DFT results

Sr2MgSe3 (space group P-3m1) was studied in HSE06 hybrid DFT, where its theoretical E_gap equals 3.10 eV.
Within SevenNet-l3i5 (machine-learned potential), CsRbK2Zn2O4 (space group #38) is found to have a ΔEf of -1.27 eV atom⁻¹.
Li3RhO4 (space group #65) was studied in HSE06 hybrid DFT (remark: not the ground state), where its maximum spin magnetic moment on a single atom equals 0.984 μB.
ZrCoNiSi2 (space group #119) (-1% uniaxial strain along [001]) was studied in r2SCAN meta-GGA, where its theoretical E_gap equals 0.00 eV.